Relaxed structures from a DFT study of La on Hf's site next to Sn on Hf's site in HfO2 (P21/c)

They can include metastable forms and reference structures, such as a clean host or a free molecule. Learned potentials proposed many of the starting structures, and made any amorphous part.

A periodic cell (Hf46LaO96Sn, net moment 1 μB), relaxed in HSE06:
144
Lattice="-4.2463 10.3485 -5.2284 4.2463 10.3485 5.2284 11.134 -5.1742 -5.2284" pbc="T T T"
Hf 7.801 7.592 -8.944
O 6.182 6.476 -8.049
O 6.548 3.771 -7.879
O 6.686 9.105 -7.736
O 8.577 7.065 -7.093
O 8.446 1.746 -7.046
O 3.406 6.88 -7.041
Hf 5.055 2.765 -6.765
Hf 5.15 7.937 -6.749
Hf -0.015 7.975 -6.75
La 7.527 5.231 -6.386
Hf 7.315 0.194 -6.314
Hf 2.218 5.383 -6.323
Hf 2.225 10.543 -6.301
Hf 7.341 10.553 -6.311
O 9.07 -0.85 -6.037
O 3.92 4.293 -6.033
O 3.939 9.446 -6.023
O -1.197 9.469 -6.01
O 9.087 9.517 -6.039
O 9.649 4.19 -5.878
O 10.917 -3.821 -5.375
O 5.746 1.27 -5.355
O 10.945 1.445 -5.378
O 10.89 11.698 -5.35
O 0.649 6.507 -5.349
O 5.736 6.531 -5.273
O 10.914 6.571 -5.312
O 0.644 11.672 -5.336
O 5.76 11.67 -5.349
O 6.149 3.716 -5.079
O 1.115 9.018 -5.094
O 6.277 9.021 -5.12
O 8.08 0.881 -4.437
O 2.948 6.025 -4.426
O -2.174 11.225 -4.419
O 2.96 11.204 -4.423
O 8.076 11.231 -4.432
O 8.178 6.055 -4.273
Hf 4.688 10.119 -4.152
Hf 9.779 15.307 -4.152
Hf 9.775 -0.219 -4.133
Hf 4.687 4.953 -4.147
Hf -0.461 10.142 -4.139
Hf 9.78 10.119 -4.138
Hf 9.849 4.988 -3.96
Hf 11.953 12.706 -3.751
Hf 6.888 2.347 -3.684
Hf 12.055 2.335 -3.662
Hf 1.812 7.544 -3.721
Hf 6.899 7.521 -3.694
Hf 12.041 7.573 -3.697
Hf 1.784 12.715 -3.712
Hf 6.872 12.719 -3.71
O -1.587 13.845 -3.466
O 8.603 -1.686 -3.406
O 3.493 3.457 -3.406
O 8.609 3.461 -3.397
O 3.499 8.628 -3.421
O 8.613 8.643 -3.396
O -1.73 8.701 -3.368
O 3.499 13.79 -3.432
O 8.515 13.85 -3.411
O 0.205 6.388 -2.761
O 5.326 1.247 -2.72
O 10.459 1.255 -2.737
O 5.326 6.417 -2.701
O 10.503 6.458 -2.657
O 0.21 11.591 -2.727
O 5.305 11.592 -2.731
O 10.436 11.555 -2.737
O 5.327 16.78 -2.719
O 5.802 -1.26 -2.487
O 0.699 3.918 -2.505
O 5.814 3.914 -2.489
O 0.665 9.029 -2.467
O 5.802 9.083 -2.506
O 10.936 9.074 -2.488
O 0.717 14.287 -2.511
O 5.784 14.266 -2.494
O 10.922 3.913 -2.423
O 2.525 1.715 -1.809
O 7.64 1.695 -1.796
O 12.782 1.709 -1.814
O 2.517 6.886 -1.827
O 7.625 6.911 -1.768
O 12.804 6.884 -1.816
O 7.611 12.038 -1.824
O 2.51 12.069 -1.822
O 2.514 17.248 -1.811
Sn -0.882 7.781 -1.71
Hf -0.879 2.812 -1.533
Hf 4.245 2.8 -1.529
Hf 9.342 2.797 -1.503
Hf 4.232 7.979 -1.526
Hf 9.347 7.982 -1.505
Hf 4.236 13.138 -1.538
Hf -0.857 13.199 -1.535
Hf 1.332 0.225 -1.094
Hf 1.373 5.377 -1.086
Hf 6.455 5.392 -1.083
Hf 6.444 10.546 -1.087
Hf 1.316 10.592 -1.095
Hf 1.34 15.751 -1.085
Hf 11.596 5.412 -1.049
O 3.078 4.318 -0.816
O 8.176 4.311 -0.801
O 13.294 4.296 -0.794
O 3.043 9.484 -0.812
O 8.167 9.472 -0.787
O 3.053 14.648 -0.819
O 4.887 6.519 -0.109
O 10 6.509 -0.089
O 4.889 11.676 -0.122
O 5.376 3.839 0.11
O 10.467 3.844 0.131
O 0.239 3.896 0.11
O 5.359 9.019 0.108
O 10.49 9.009 0.122
O 0.262 14.241 0.129
O 5.365 14.179 0.104
O 0.243 19.381 0.072
O 0.422 9.196 0.325
O 2.084 6.046 0.799
O 7.184 6.036 0.821
O 12.324 6.072 0.8
O 7.198 11.218 0.801
O 2.104 11.267 0.78
O 2.099 16.419 0.795
Hf 3.798 15.284 1.048
Hf 3.831 4.975 1.082
Hf 8.912 4.965 1.096
Hf 8.914 10.136 1.089
Hf 3.791 10.152 1.072
Hf 6.022 7.556 1.527
Hf 11.14 7.554 1.547
Hf 6.031 12.723 1.527
O 7.737 8.634 1.82
O 2.6 8.657 1.819
O 2.621 13.824 1.811
O 4.448 6.446 2.505
O 4.458 11.613 2.486
O 4.926 9.105 2.711
Hf 3.364 7.994 3.691

A periodic cell (Hf46LaO96Sn, charge -1), relaxed in HSE06:
144
Lattice="-4.2463 10.3485 -5.2284 4.2463 10.3485 5.2284 11.134 -5.1742 -5.2284" pbc="T T T"
Hf 7.795 7.596 -8.949
O 6.148 6.503 -8.076
O 6.542 3.765 -7.889
O 6.681 9.12 -7.744
O 8.467 1.694 -7.082
O 8.558 7.089 -7.098
O 3.397 6.885 -7.041
Hf 5.053 2.764 -6.769
Hf 5.137 7.959 -6.754
Hf -0.016 7.979 -6.749
La 7.446 5.273 -6.379
Hf 7.318 0.191 -6.322
Hf 2.209 5.384 -6.323
Hf 2.216 10.551 -6.299
Hf 7.35 10.575 -6.328
O 9.094 9.528 -6.052
O 9.06 -0.869 -6.022
O 3.912 4.3 -6.038
O -1.186 9.484 -6.021
O 3.929 9.451 -6.019
O 9.379 4.169 -5.926
O 10.916 -3.821 -5.382
O 5.747 1.267 -5.362
O 10.921 1.42 -5.374
O 5.759 11.672 -5.353
O 0.64 6.511 -5.347
O 10.916 6.545 -5.323
O 5.684 6.559 -5.255
O 0.641 11.675 -5.333
O 10.896 11.691 -5.348
O 6.115 3.712 -5.067
O 1.115 9.02 -5.088
O 6.28 9.029 -5.127
O 8.08 0.889 -4.448
O 2.925 6.02 -4.418
O -2.182 11.219 -4.411
O 2.961 11.208 -4.425
O 8.076 11.234 -4.434
O 8.182 6.069 -4.277
Hf 4.689 10.115 -4.153
Hf 9.771 15.308 -4.165
Hf 9.784 -0.199 -4.135
Hf 9.877 4.923 -4.073
Hf 4.669 4.959 -4.138
Hf -0.469 10.135 -4.128
Hf 9.781 10.118 -4.145
Hf 6.889 2.352 -3.688
Hf 12.065 2.404 -3.694
Hf 1.792 7.546 -3.709
Hf 6.908 7.512 -3.698
Hf 12.038 7.555 -3.7
Hf 1.776 12.703 -3.695
Hf 6.868 12.718 -3.715
Hf 11.965 12.7 -3.748
O -1.586 13.841 -3.478
O 8.589 -1.666 -3.4
O 3.487 3.459 -3.403
O 8.602 3.455 -3.388
O 3.493 8.628 -3.42
O -1.704 8.661 -3.411
O 8.61 8.651 -3.399
O 3.491 13.789 -3.426
O 8.506 13.855 -3.415
O 5.322 1.25 -2.722
O 10.464 1.271 -2.742
O 0.191 6.41 -2.742
O 5.325 6.412 -2.694
O 10.5 6.436 -2.69
O 0.202 11.583 -2.721
O 5.307 11.59 -2.734
O 10.426 11.552 -2.738
O 5.325 16.78 -2.723
O 5.801 -1.257 -2.486
O 0.695 3.925 -2.504
O 5.808 3.914 -2.482
O 0.651 9.036 -2.46
O 5.802 9.085 -2.508
O 10.937 9.069 -2.494
O 0.711 14.281 -2.51
O 5.778 14.264 -2.494
O 10.919 3.908 -2.439
O 2.523 1.723 -1.804
O 7.638 1.689 -1.801
O 12.783 1.736 -1.804
O 2.518 6.894 -1.824
O 7.618 6.916 -1.764
O 12.799 6.883 -1.817
O 7.61 12.04 -1.827
O 2.506 12.055 -1.816
O 2.519 17.245 -1.809
Sn -0.908 7.842 -1.643
Hf -0.884 2.816 -1.533
Hf 4.242 2.806 -1.521
Hf 9.345 2.799 -1.517
Hf 4.24 7.978 -1.528
Hf 9.352 7.969 -1.52
Hf 4.221 13.129 -1.534
Hf -0.861 13.184 -1.543
Hf 1.336 0.226 -1.093
Hf 1.358 5.396 -1.085
Hf 6.456 5.388 -1.079
Hf 11.58 5.409 -1.075
Hf 6.45 10.543 -1.09
Hf 1.34 15.742 -1.087
Hf 1.313 10.536 -1.046
O 3.074 4.328 -0.822
O 8.168 4.302 -0.793
O 13.295 4.306 -0.806
O 3.08 9.491 -0.81
O 8.175 9.471 -0.794
O 3.053 14.645 -0.814
O 4.89 6.521 -0.106
O 9.993 6.502 -0.102
O 4.907 11.678 -0.123
O 5.37 3.84 0.116
O 10.467 3.843 0.123
O 0.238 3.896 0.107
O 5.382 9.017 0.108
O 10.488 9 0.119
O 0.256 14.221 0.123
O 5.36 14.183 0.109
O 0.243 19.382 0.07
O 0.483 9.15 0.318
O 7.186 6.032 0.825
O 2.083 6.061 0.791
O 12.314 6.073 0.787
O 7.204 11.219 0.802
O 2.142 11.288 0.789
O 2.092 16.404 0.782
Hf 3.819 4.982 1.078
Hf 8.91 4.958 1.096
Hf 8.918 10.133 1.085
Hf 3.81 10.151 1.076
Hf 3.794 15.295 1.064
Hf 6.025 7.556 1.53
Hf 11.143 7.554 1.542
Hf 6.03 12.726 1.527
O 2.675 8.634 1.826
O 7.746 8.627 1.814
O 2.612 13.835 1.821
O 4.457 6.44 2.508
O 4.465 11.616 2.487
O 4.963 9.109 2.719
Hf 3.371 7.993 3.693

A periodic cell (Hf46LaO96Sn, charge -3), relaxed in HSE06:
144
Lattice="-4.2463 10.3485 -5.2284 4.2463 10.3485 5.2284 11.134 -5.1742 -5.2284" pbc="T T T"
Hf 7.815 7.589 -8.992
O 6.339 6.347 -8.291
O 6.897 9.266 -7.931
O 6.566 3.736 -7.847
O 3.175 6.918 -7.058
O 8.591 7.076 -7.137
O 8.526 1.727 -7.041
Sn 5.029 7.925 -6.769
Hf 0.007 7.967 -6.765
Hf 5.064 2.774 -6.748
Hf 7.352 0.212 -6.321
Hf 2.19 5.365 -6.314
La 7.308 5.409 -6.339
Hf 7.319 10.525 -6.323
Hf 2.216 10.57 -6.291
O 9.087 -0.852 -6.074
O 3.94 4.352 -6.039
O -1.173 9.467 -6.035
O 9.104 9.525 -6.044
O 3.916 9.583 -5.99
O 9.247 4.263 -5.949
O 5.748 1.256 -5.36
O 10.908 1.329 -5.344
O 0.626 6.502 -5.342
O 10.931 6.532 -5.336
O 0.631 11.688 -5.334
O 5.761 11.706 -5.345
O 10.912 11.695 -5.325
O 1.125 9.01 -5.114
O 6.093 3.688 -5.044
O 5.78 6.425 -4.906
O 6.392 9.172 -4.917
O -2.14 11.221 -4.469
O 8.089 0.899 -4.443
O 2.902 5.998 -4.383
O 2.927 11.227 -4.381
O 8.137 11.295 -4.446
O 8.267 6.189 -4.267
Hf 9.825 -0.22 -4.156
Hf 9.797 15.259 -4.198
Hf 4.668 4.966 -4.068
Hf 9.826 4.971 -4.107
Hf -0.459 10.132 -4.149
Hf 4.688 10.121 -4.14
Hf 9.793 10.137 -4.14
Hf 6.892 2.351 -3.688
Hf 12.029 2.355 -3.694
Hf 1.788 7.548 -3.702
Hf 12.032 7.557 -3.699
Hf 1.762 12.722 -3.692
Hf 6.885 12.715 -3.725
Hf 12.012 12.715 -3.696
Hf 6.891 7.554 -3.609
O 8.563 -1.663 -3.521
O -1.511 13.794 -3.511
O 3.478 3.411 -3.403
O 8.586 3.49 -3.402
O 3.509 8.605 -3.414
O -1.655 8.654 -3.399
O 8.638 8.692 -3.351
O 3.495 13.786 -3.427
O 8.519 13.854 -3.397
O 5.222 16.771 -2.76
O 5.313 1.264 -2.729
O 10.398 1.313 -2.73
O 0.214 6.415 -2.739
O 10.502 6.446 -2.687
O 10.455 11.546 -2.713
O 0.213 11.594 -2.723
O 5.317 11.6 -2.731
O 5.789 -1.235 -2.512
O 0.703 3.921 -2.542
O 5.797 3.924 -2.462
O 10.934 3.928 -2.494
O 5.267 6.415 -2.529
O 0.684 9.089 -2.509
O 10.979 9.071 -2.489
O 0.729 14.296 -2.491
O 5.787 14.266 -2.506
O 5.769 9.083 -2.424
O 2.511 1.717 -1.813
O 12.762 1.708 -1.818
O 7.611 1.75 -1.78
O 2.479 6.934 -1.784
O 12.795 6.888 -1.817
O 7.609 12.047 -1.814
O 2.497 12.087 -1.785
O 2.498 17.267 -1.78
O 7.628 6.921 -1.721
Hf -0.873 2.803 -1.563
Hf -0.863 13.183 -1.551
Hf 4.229 2.801 -1.525
Hf 9.353 2.81 -1.53
Hf -0.856 7.962 -1.522
Hf 4.224 7.968 -1.485
Hf 9.37 7.989 -1.517
Hf 4.228 13.138 -1.538
Hf 1.342 0.211 -1.111
Hf 1.341 5.382 -1.102
Hf 11.585 5.404 -1.088
Hf 6.444 10.548 -1.078
Hf 1.325 10.557 -1.073
Hf 1.343 15.745 -1.066
Hf 6.438 5.396 -1.04
O 8.172 4.325 -0.802
O 13.292 4.285 -0.848
O 3.087 4.351 -0.846
O 3.069 9.518 -0.813
O 8.16 9.47 -0.781
O 3.075 14.672 -0.824
O -0.202 1.326 -0.263
O 10.003 6.501 -0.11
O 4.886 11.671 -0.134
O 0.256 3.844 0.012
O 4.874 6.538 -0.03
O 5.367 3.849 0.125
O 10.482 3.853 0.104
O 0.368 9.005 0.138
O 5.362 9.021 0.144
O 10.474 9.008 0.097
O 0.263 14.215 0.129
O 5.357 14.165 0.097
O 0.258 19.357 0.073
O 2.077 6.038 0.793
O 12.324 6.05 0.782
O 2.079 11.216 0.818
O 7.193 11.207 0.807
O 2.088 16.378 0.82
O 7.166 6.02 0.853
Hf 3.814 4.987 1.089
Hf 8.906 4.956 1.088
Hf 3.786 10.132 1.085
Hf 8.922 10.135 1.083
Hf 3.809 15.307 1.074
Hf 11.134 7.544 1.507
Hf 6.022 12.713 1.514
Hf 6.015 7.557 1.559
O 2.636 8.604 1.799
O 7.73 8.633 1.813
O 2.638 13.791 1.77
O 4.469 11.599 2.442
O 4.441 6.429 2.54
O 4.921 9.089 2.723
Hf 3.35 7.956 3.693

A periodic cell (Hf46LaO96Sn, net moment 1 μB), relaxed in DD-r2SCAN (22% exact exchange):
144
Lattice="-4.2408 10.328 -5.2028 4.2408 10.328 5.2028 11.0645 -5.164 -5.2028" pbc="T T T"
Hf 7.735 7.58 -8.902
O 6.122 6.461 -8.008
O 6.492 3.764 -7.849
O 6.636 9.09 -7.708
O 8.368 1.771 -6.988
O 3.354 6.887 -6.989
O 8.488 7.088 -7.031
Hf 5.012 2.756 -6.732
Hf 5.109 7.914 -6.719
Hf -0.033 7.954 -6.718
La 7.494 5.207 -6.367
Hf 7.259 0.192 -6.285
Hf 2.188 5.369 -6.293
Hf 2.194 10.517 -6.272
Hf 7.284 10.526 -6.28
O 9.026 -0.821 -6.031
O 3.898 4.305 -6.025
O 3.917 9.447 -6.014
O -1.195 9.47 -5.998
O 9.045 9.526 -6.032
O 9.617 4.194 -5.86
O 10.841 -3.814 -5.345
O 5.695 1.269 -5.325
O 10.867 1.446 -5.343
O 0.623 6.495 -5.318
O 10.835 6.556 -5.28
O 5.709 11.648 -5.318
O 0.617 11.65 -5.306
O 10.815 11.674 -5.319
O 5.69 6.517 -5.247
O 6.109 3.704 -5.062
O 1.1 8.995 -5.075
O 6.237 8.998 -5.102
O 8.012 0.856 -4.396
O 2.905 5.989 -4.386
O -2.196 11.175 -4.37
O 2.915 11.157 -4.381
O 8.006 11.182 -4.39
O 8.109 6.014 -4.227
Hf 9.717 -0.214 -4.116
Hf 4.656 4.946 -4.13
Hf -0.469 10.122 -4.119
Hf 4.653 10.099 -4.133
Hf 9.722 10.102 -4.119
Hf 9.72 15.279 -4.134
Hf 9.791 4.977 -3.943
Hf 6.841 2.345 -3.668
Hf 1.79 7.53 -3.703
Hf 6.853 7.507 -3.68
Hf 11.969 7.559 -3.68
Hf 1.763 12.693 -3.697
Hf 6.823 12.695 -3.693
Hf 11.882 12.681 -3.733
Hf 11.984 2.325 -3.638
O -1.568 13.784 -3.475
O 8.566 -1.705 -3.413
O 3.481 3.426 -3.411
O 8.573 3.429 -3.4
O 3.487 8.585 -3.425
O 8.578 8.6 -3.403
O -1.72 8.665 -3.363
O 3.487 13.739 -3.439
O 8.475 13.799 -3.417
O 5.285 1.241 -2.703
O 10.391 1.248 -2.715
O 0.187 6.373 -2.74
O 5.285 6.402 -2.686
O 10.37 11.531 -2.719
O 0.192 11.565 -2.709
O 5.262 11.564 -2.713
O 5.286 16.744 -2.701
O 10.438 6.441 -2.64
O 5.771 -1.256 -2.481
O 0.695 3.913 -2.5
O 5.784 3.908 -2.484
O 0.661 9.01 -2.46
O 5.774 9.066 -2.501
O 10.881 9.059 -2.483
O 5.753 14.239 -2.489
O 0.712 14.26 -2.506
O 10.87 3.903 -2.418
O 2.491 1.733 -1.778
O 7.579 1.714 -1.767
O 12.699 1.725 -1.783
O 2.483 6.893 -1.799
O 12.721 6.892 -1.788
O 7.548 12.037 -1.794
O 2.475 12.069 -1.796
O 2.48 17.235 -1.784
O 7.565 6.922 -1.741
Sn -0.885 7.763 -1.698
Hf -0.878 2.803 -1.527
Hf 4.221 2.791 -1.523
Hf 9.292 2.787 -1.496
Hf 4.209 7.959 -1.52
Hf 9.297 7.963 -1.499
Hf 4.212 13.108 -1.531
Hf -0.856 13.168 -1.527
Hf 1.32 0.22 -1.089
Hf 1.361 5.362 -1.082
Hf 6.42 5.378 -1.082
Hf 6.407 10.521 -1.084
Hf 1.305 10.569 -1.097
Hf 1.329 15.715 -1.082
Hf 11.533 5.396 -1.045
O 3.076 4.332 -0.834
O 8.15 4.326 -0.821
O 13.242 4.309 -0.812
O 3.042 9.488 -0.831
O 8.14 9.476 -0.805
O 3.051 14.641 -0.835
O 4.855 6.506 -0.105
O 9.943 6.499 -0.085
O 4.858 11.654 -0.117
O 5.357 3.828 0.101
O 10.421 3.834 0.123
O 0.244 3.883 0.102
O 5.337 8.997 0.101
O 10.446 8.989 0.115
O 5.346 14.147 0.097
O 0.268 14.206 0.12
O 0.249 19.337 0.066
O 0.45 9.174 0.324
O 2.059 6.005 0.816
O 7.134 6 0.835
O 12.249 6.036 0.813
O 2.081 11.224 0.792
O 7.147 11.171 0.817
O 2.078 16.366 0.81
Hf 3.785 15.256 1.043
Hf 3.817 4.965 1.076
Hf 8.872 4.958 1.09
Hf 3.777 10.134 1.065
Hf 8.874 10.118 1.083
Hf 5.995 7.543 1.517
Hf 11.089 7.543 1.538
Hf 6.005 12.7 1.518
O 2.608 8.615 1.79
O 7.72 8.592 1.79
O 2.628 13.774 1.782
O 4.427 6.429 2.496
O 4.436 11.588 2.478
O 4.916 9.089 2.692
Hf 3.36 7.974 3.673

A periodic cell (Hf46LaO96Sn, charge -1), relaxed in DD-r2SCAN (22% exact exchange):
144
Lattice="-4.2408 10.328 -5.2028 4.2408 10.328 5.2028 11.0645 -5.164 -5.2028" pbc="T T T"
Hf 7.728 7.584 -8.906
O 6.085 6.489 -8.033
O 6.487 3.757 -7.858
O 6.63 9.106 -7.715
O 8.389 1.72 -7.022
O 3.343 6.892 -6.988
O 8.469 7.113 -7.036
Hf 5.01 2.755 -6.735
Hf 5.093 7.939 -6.723
Hf -0.035 7.959 -6.715
La 7.399 5.257 -6.356
Hf 7.262 0.19 -6.292
Hf 2.178 5.369 -6.292
Hf 2.184 10.526 -6.269
Hf 7.294 10.549 -6.297
O 9.014 -0.842 -6.016
O 3.89 4.312 -6.028
O -1.184 9.486 -6.009
O 3.905 9.453 -6.009
O 9.052 9.537 -6.045
O 9.35 4.19 -5.923
O 10.839 -3.814 -5.35
O 5.696 1.266 -5.33
O 10.843 1.417 -5.342
O 0.614 6.499 -5.315
O 10.839 6.531 -5.29
O 5.707 11.65 -5.322
O 0.614 11.653 -5.3
O 10.821 11.668 -5.316
O 5.634 6.548 -5.227
O 1.1 8.998 -5.069
O 6.24 9.008 -5.109
O 6.073 3.701 -5.047
O 8.011 0.865 -4.407
O 2.882 5.985 -4.377
O -2.206 11.168 -4.359
O 2.916 11.162 -4.384
O 8.007 11.187 -4.393
O 8.112 6.03 -4.232
Hf 9.727 -0.194 -4.117
Hf 9.819 4.915 -4.053
Hf 4.635 4.95 -4.118
Hf -0.477 10.115 -4.106
Hf 4.654 10.097 -4.133
Hf 9.723 10.101 -4.126
Hf 9.712 15.28 -4.147
Hf 6.841 2.349 -3.67
Hf 11.993 2.399 -3.674
Hf 1.77 7.533 -3.69
Hf 6.86 7.5 -3.682
Hf 11.966 7.542 -3.682
Hf 1.754 12.681 -3.678
Hf 6.818 12.694 -3.697
Hf 11.896 12.676 -3.729
O -1.568 13.779 -3.487
O 8.549 -1.683 -3.405
O 3.474 3.428 -3.405
O 8.566 3.424 -3.395
O -1.688 8.618 -3.411
O 3.48 8.587 -3.422
O 8.573 8.61 -3.404
O 3.478 13.738 -3.429
O 8.466 13.805 -3.42
O 5.28 1.244 -2.703
O 10.397 1.266 -2.722
O 0.173 6.395 -2.722
O 5.283 6.397 -2.678
O 10.434 6.42 -2.672
O 10.36 11.528 -2.719
O 0.184 11.556 -2.701
O 5.263 11.562 -2.716
O 5.283 16.743 -2.705
O 5.769 -1.253 -2.479
O 0.69 3.919 -2.498
O 5.777 3.908 -2.476
O 0.647 9.017 -2.454
O 5.773 9.067 -2.503
O 10.881 9.054 -2.488
O 5.747 14.236 -2.488
O 0.705 14.253 -2.503
O 10.865 3.901 -2.433
O 2.487 1.742 -1.771
O 7.578 1.708 -1.772
O 12.699 1.754 -1.775
O 2.484 6.901 -1.795
O 12.714 6.892 -1.788
O 7.548 12.038 -1.798
O 2.471 12.053 -1.788
O 2.484 17.233 -1.78
O 7.558 6.925 -1.736
Sn -0.904 7.824 -1.633
Hf -0.884 2.806 -1.526
Hf 4.217 2.796 -1.513
Hf 9.295 2.789 -1.511
Hf 4.216 7.958 -1.521
Hf 9.302 7.95 -1.514
Hf 4.197 13.098 -1.526
Hf -0.86 13.152 -1.533
Hf 1.323 0.22 -1.086
Hf 1.346 5.38 -1.08
Hf 6.419 5.374 -1.076
Hf 11.517 5.393 -1.069
Hf 6.412 10.517 -1.085
Hf 1.328 15.706 -1.083
Hf 1.3 10.51 -1.044
O 3.072 4.342 -0.839
O 8.14 4.315 -0.811
O 13.243 4.319 -0.823
O 3.076 9.493 -0.826
O 8.146 9.474 -0.81
O 3.051 14.637 -0.829
O 4.858 6.508 -0.1
O 9.936 6.491 -0.097
O 4.875 11.655 -0.117
O 5.35 3.829 0.109
O 10.42 3.834 0.117
O 0.243 3.882 0.1
O 5.36 8.995 0.102
O 10.442 8.98 0.112
O 0.26 14.188 0.116
O 5.34 14.15 0.103
O 0.248 19.338 0.065
O 0.49 9.119 0.308
O 2.058 6.021 0.808
O 7.136 5.997 0.84
O 12.24 6.038 0.802
O 2.118 11.244 0.804
O 7.154 11.173 0.819
O 2.068 16.346 0.799
Hf 3.804 4.972 1.074
Hf 8.869 4.95 1.09
Hf 3.794 10.132 1.072
Hf 8.878 10.115 1.08
Hf 3.781 15.267 1.059
Hf 5.997 7.542 1.521
Hf 11.09 7.542 1.533
Hf 6.002 12.702 1.519
O 2.683 8.591 1.798
O 7.727 8.586 1.786
O 2.62 13.784 1.793
O 4.435 6.423 2.501
O 4.442 11.59 2.48
O 4.952 9.093 2.701
Hf 3.366 7.972 3.676

A periodic cell (Hf46LaO96Sn, charge -3), relaxed in DD-r2SCAN (22% exact exchange):
144
Lattice="-4.2408 10.328 -5.2028 4.2408 10.328 5.2028 11.0645 -5.164 -5.2028" pbc="T T T"
Hf 7.748 7.577 -8.951
O 6.28 6.333 -8.257
O 6.844 9.249 -7.896
O 6.515 3.729 -7.815
O 8.51 7.094 -7.085
O 8.448 1.748 -6.985
O 3.107 6.945 -6.994
Hf 5.021 2.767 -6.715
Hf -0.01 7.947 -6.732
Sn 4.968 7.906 -6.738
Hf 7.295 0.209 -6.29
Hf 2.16 5.351 -6.285
La 7.247 5.4 -6.311
Hf 2.185 10.544 -6.264
Hf 7.263 10.498 -6.292
O 9.037 -0.832 -6.061
O 9.213 4.292 -5.95
O 3.924 4.377 -6.034
O -1.167 9.472 -6.03
O 9.059 9.529 -6.034
O 3.9 9.585 -5.988
O 5.697 1.255 -5.328
O 10.832 1.326 -5.313
O 0.599 6.49 -5.311
O 10.856 6.522 -5.305
O 0.607 11.665 -5.304
O 5.71 11.684 -5.313
O 10.837 11.674 -5.294
O 1.111 8.988 -5.097
O 6.049 3.677 -5.022
O 5.731 6.414 -4.868
O 6.352 9.151 -4.897
O 8.02 0.873 -4.401
O -2.158 11.174 -4.427
O 8.071 11.254 -4.404
O 2.855 5.96 -4.339
O 2.883 11.175 -4.342
O 8.199 6.154 -4.219
Hf 9.738 15.231 -4.182
Hf 9.766 -0.218 -4.135
Hf 9.77 4.963 -4.088
Hf -0.467 10.114 -4.13
Hf 4.654 10.101 -4.12
Hf 9.735 10.12 -4.12
Hf 4.63 4.958 -4.042
Hf 6.843 2.348 -3.67
Hf 11.958 2.351 -3.676
Hf 1.766 7.535 -3.686
Hf 11.961 7.545 -3.682
Hf 1.741 12.696 -3.677
Hf 6.836 12.692 -3.706
Hf 11.942 12.692 -3.68
Hf 6.842 7.543 -3.588
O 8.525 -1.684 -3.515
O -1.495 13.738 -3.521
O 3.468 3.374 -3.409
O 8.55 3.458 -3.41
O -1.639 8.61 -3.406
O 3.496 8.563 -3.419
O 8.598 8.654 -3.352
O 3.484 13.732 -3.432
O 8.479 13.805 -3.4
O 5.272 1.257 -2.709
O 10.333 1.306 -2.712
O 0.197 6.4 -2.721
O 10.437 6.432 -2.671
O 10.387 11.523 -2.694
O 0.196 11.567 -2.706
O 5.276 11.571 -2.713
O 5.185 16.73 -2.743
O 5.757 -1.228 -2.509
O 0.698 3.915 -2.536
O 5.768 3.916 -2.454
O 10.88 3.92 -2.488
O 5.223 6.397 -2.508
O 0.681 9.071 -2.504
O 10.922 9.057 -2.484
O 5.757 14.239 -2.499
O 0.724 14.268 -2.486
O 5.734 9.066 -2.416
O 2.474 1.74 -1.781
O 12.68 1.723 -1.792
O 7.552 1.768 -1.751
O 2.442 6.944 -1.756
O 12.712 6.895 -1.79
O 7.546 12.05 -1.779
O 2.463 12.084 -1.759
O 2.467 17.254 -1.751
O 7.567 6.931 -1.689
Hf -0.873 2.793 -1.556
Hf 4.204 2.791 -1.516
Hf 9.303 2.8 -1.523
Hf -0.855 7.944 -1.514
Hf 4.197 7.948 -1.475
Hf 9.319 7.97 -1.511
Hf 4.203 13.107 -1.531
Hf -0.861 13.153 -1.544
Hf 1.331 0.206 -1.107
Hf 1.331 5.368 -1.099
Hf 11.522 5.389 -1.084
Hf 1.311 10.531 -1.07
Hf 6.405 10.523 -1.072
Hf 1.332 15.709 -1.062
Hf 6.401 5.38 -1.035
O 13.238 4.297 -0.866
O 3.087 4.367 -0.866
O 8.144 4.338 -0.82
O 3.065 9.522 -0.83
O 8.133 9.475 -0.798
O 3.072 14.663 -0.841
O -0.209 1.322 -0.261
O 9.945 6.489 -0.106
O 4.854 11.65 -0.128
O 0.259 3.833 0.007
O 4.844 6.527 -0.023
O 5.346 3.836 0.119
O 10.436 3.842 0.097
O 0.374 8.979 0.131
O 5.34 9 0.139
O 10.43 8.987 0.091
O 5.338 14.134 0.09
O 0.268 14.184 0.122
O 0.264 19.315 0.066
O 2.055 6.002 0.806
O 12.248 6.017 0.799
O 2.054 11.17 0.833
O 7.139 11.156 0.827
O 2.064 16.319 0.836
O 7.116 5.981 0.87
Hf 8.866 4.946 1.081
Hf 3.798 4.977 1.084
Hf 3.77 10.113 1.08
Hf 8.881 10.118 1.078
Hf 3.795 15.279 1.069
Hf 5.988 7.542 1.55
Hf 11.077 7.531 1.498
Hf 5.993 12.69 1.505
O 2.646 13.74 1.741
O 2.644 8.562 1.77
O 7.714 8.587 1.78
O 4.447 11.573 2.435
O 4.421 6.411 2.533
O 4.911 9.072 2.704
Hf 3.345 7.935 3.674
